First-principles data

Within ωB97X-D3(BJ), the reactant complex of the gas-phase abstraction ScCp2Cl + CH3 → ScCp2 + CH3Cl (spin multiplicity 2) is found to have an entropy relative to the separated reactants at 298 K and 1 bar of -128.3 J/(mol K), a Sc–C bond length (additional bond between the reactants) of 2.83 angstrom, a Mayer bond order for the additional inter-reactant Sc-C bond of 0.30, a Hirshfeld charge of the first reactant fragment of -0.13 e and a total spin population on the atoms of the first reactant of 0.15.
the reactant complex of the gas-phase ligand exchange MoO2(acac)2 + Al(CH3)3 → MoO2(acac)(CH3) + Al(acac)(CH3)2 (singlet; acac: acetylacetonate) was studied in ωB97X-D3(BJ) (ωB97X-V for some structures), where its entropy relative to the separated reactants at 298 K and 1 bar equals -184.3 J/(mol K).
Within ωB97X-D3(BJ), the encounter complex for gas-phase conversion of InH$_2$(CH$_3$) and AlH$_3$ into InH$_3$ and AlH$_2$(CH$_3$) by ligand exchange (spin multiplicity 1) is found to have an entropy relative to the separated reactants at 298 K and 1 bar of -148.8 J/(mol K), an In–Al bond length (additional bond between the reactants) of 2.75 angstrom, a Mayer bond order for the additional inter-reactant In-Al bond of 0.30, a H–Al bond length (additional bond between the reactants) of 1.73 angstrom, a Mayer bond order for the additional inter-reactant H-Al bond of 0.58 and a Hirshfeld charge of the first reactant fragment of 0.11 e.
the encounter complex for gas-phase conversion of RhF$_6$ and In(CH$_3$)$_3$ into Rh(CH$_3$)F$_5$ and In(CH$_3$)$_2$F by ligand exchange (spin-3/2 state) was studied in ωB97X-D3(BJ), where its entropy relative to the separated reactants at 298 K and 1 bar equals -130.5 J/(mol K), its r(F-In) for the shorter additional inter-reactant bond equals 2.12 angstrom, its Mayer bond order of the shorter additional F-In bond between the two reactants equals 0.38, its r(F-In) for the longer additional inter-reactant bond equals 2.14 angstrom, its bond order (Mayer) of the longer extra fluorine–indium bond joining the two reactants equals 0.36 and its Hirshfeld charge of the first reactant fragment equals -0.86 e.
the gas-phase WO$_2$Cl$_2$ + Al(C$_2$H$_5$)$_3$ ligand-exchange product complex before dissociation into WO$_2$(C$_2$H$_5$)Cl and Al(C$_2$H$_5$)$_2$Cl (spin multiplicity 1) was studied in ωB97X-D3(BJ), where its entropy relative to the separated reactants at 298 K and 1 bar equals -197.3 J/(mol K), its O–Al bond length (additional bond between the reactants) equals 1.87 angstrom, its Mayer bond order for the additional inter-reactant O-Al bond equals 0.64 and its Hirshfeld charge of the first reactant fragment equals -0.08 e.
the product complex of the gas-phase ligand exchange Cu(acac)2 + SiCl$_4$ → Cu(acac)Cl + SiCl$_3$OC(CH$_3$)(CHC(CH$_3$)(O)) (doublet; acac: acetylacetonate) was studied in ωB97X-D3(BJ), where its entropy relative to the separated reactants at 298 K and 1 bar equals -169.2 J/(mol K), its Cu–Cl bond length (additional bond between the reactants) equals 2.84 angstrom, its Mayer bond order for the additional inter-reactant Cu-Cl bond equals 0.12, its Hirshfeld charge of the first reactant fragment equals 0.49 e and its total spin population on the atoms of the first reactant equals 0.92.
Within ωB97X-D3(BJ), the reactant complex of the gas-phase oxidative addition W(CO)5 + H2S → WH(SH)(CO)5 (singlet) is found to have an entropy relative to the separated reactants at 298 K and 1 bar of -132.8 J/(mol K) and a Hirshfeld charge of the first reactant fragment of -0.24 e.
Within ωB97X-D3(BJ), the pre-reaction complex of the gas-phase protolysis Ta(CH$_3$)$_3$Cl$_2$ + CH$_3$CH$_2$OH → Ta(CH$_3$CH$_2$O)(CH$_3$)$_3$Cl + HCl (spin multiplicity 1) is found to have an entropy relative to the separated reactants at 298 K and 1 bar of -165.2 J/(mol K) and a Hirshfeld charge of the first reactant fragment of -0.19 e.
Within ωB97X-D3(BJ), the pre-reaction complex of the gas-phase protolysis W(CH$_3$)$_5$(NH$_2$) + NH$_3$ → W(CH$_3$)$_4$(NH$_2$)$_2$ + CH$_4$ (spin multiplicity 1) is found to have an entropy relative to the separated reactants at 298 K and 1 bar of -167.7 J/(mol K) and a Hirshfeld charge of the first reactant fragment of -0.27 e.
the Nb(CH$_3$O)$_5$···O pre-reaction complex for gas-phase abstraction leading to Nb(CH$_3$O)$_4$(HCHO) + OH (S = 1) was studied in ωB97X-D3(BJ), where its entropy relative to the separated reactants at 298 K and 1 bar equals -119.4 J/(mol K), its Nb–O bond length (additional bond between the reactants) equals 2.05 angstrom, its Mayer bond order for the additional inter-reactant Nb-O bond equals 0.69, its O-O bond length, additional bond between the reaction partners equals 2.19 angstrom, its O–O Mayer bond order (additional bond between the reactants) equals 0.27 and its Hirshfeld charge of the first reactant fragment equals 0.19 e.
Within ωB97X-D3(BJ), the PtF6·(CH3)2NNH2 adduct preceding gas-phase protolysis to Pt(CH3N(CH3)NH)F5 and HF (multiplicity = 3) is found to have an entropy relative to the separated reactants at 298 K and 1 bar of -127.4 J/(mol K), a Hirshfeld charge of the first reactant fragment of -0.69 e and a total spin population on the atoms of the first reactant of 1.01.
the reactant complex of the gas-phase abstraction Ru(cymene)(tmm) + CH3 → Ru(cyclo[C(CH(CH3)2)CHCHC(CH2)CHCH])(tmm) + CH4 (doublet; cymene: p-cymene, tmm: trimethylenemethane) was studied in ωB97X-D3(BJ), where its entropy relative to the separated reactants at 298 K and 1 bar equals -104.0 J/(mol K), its Hirshfeld charge of the first reactant fragment equals 0.00 e and its total spin population on the atoms of the first reactant equals 0.02.
Within ωB97X-D3(BJ), the pre-reaction complex of the gas-phase protolysis ScCl$_3$ + CH$_3$CH$_2$OH → Sc(CH$_3$CH$_2$O)Cl$_2$ + HCl (spin multiplicity 1) is found to have an entropy relative to the separated reactants at 298 K and 1 bar of -148.2 J/(mol K) and a Hirshfeld charge of the first reactant fragment of -0.33 e.
the gas-phase WH(O)2Cl···AlH3 adduct formed prior to ligand exchange to WH2(O)2 and AlH2Cl (in the singlet electronic state) was studied in ωB97X-D3(BJ), where its entropy relative to the separated reactants at 298 K and 1 bar equals -152.7 J/(mol K), its W–Al bond length (additional bond between the reactants) equals 2.83 angstrom, its Mayer bond order for the additional inter-reactant W-Al bond equals 0.22, its O–Al bond length (additional bond between the reactants) equals 1.90 angstrom, its Mayer bond order for the additional inter-reactant O-Al bond equals 0.60 and its Hirshfeld charge of the first reactant fragment equals 0.05 e.
Within ωB97X-D3(BJ), the reactant complex of the gas-phase ligand exchange ZrHCl3 + AlH3 → ZrH2Cl2 + AlH2Cl (singlet) is found to have an entropy relative to the separated reactants at 298 K and 1 bar of -159.4 J/(mol K), a Zr–Al bond length (additional bond between the reactants) of 2.64 angstrom, a Mayer bond order for the additional inter-reactant Zr-Al bond of 0.58, a Zr–H bond length (additional bond between the reactants) of 2.10 angstrom, a Mayer bond order for the additional inter-reactant Zr-H bond of 0.34 and a H–Al bond length (additional bond between the reactants) of 1.66 angstrom.
an intermediate of the gas-phase ligand exchange Ru(MeCp)2 + AlCl3 → Ru(MeCp)Cl + Al(MeCp)Cl2 (singlet state, old and new bonds both present) was studied in ωB97X-D3(BJ), where its entropy relative to the separated reactants at 298 K and 1 bar equals -151.6 J/(mol K) and its Hirshfeld charge of the first reactant fragment equals 0.27 e.